Computed values

At the DFT (r2SCAN) level, CeHNiSn (space group Pnma) shows a calculated band gap with spin-orbit coupling of 0.00 eV.